At the r2SCAN+rVV10 level, Sc3ReC4 (Immm) shows a formation energy of -0.55 eV/atom.
At the r2SCAN+rVV10 level, triclinic Tl9SbTe3S3 (P1) shows a formation energy of -0.37 eV/atom.
At the r2SCAN+rVV10 level, monoclinic Ge2Se3 (P21) shows a formation energy of -0.18 eV/atom.
At the DFT-r2SCAN level, Ti2CN (I41/amd) shows a formation energy of -1.48 eV/atom.
According to DFT-r2SCAN, rhombohedral SrCaH2 (R-3m) has a formation energy of -0.24 eV/atom.
According to DFT-r2SCAN, tetragonal CaRhBN (P4/nmm) has a formation energy of -1.01 eV/atom.
At the r2SCAN+rVV10 level, monoclinic ReTe2 (P21/c) shows a formation energy of -0.03 eV/atom.
At the r2SCAN+D4 level, monoclinic ScZr2O5Br (P21/m) shows a formation energy of -3.53 eV/atom.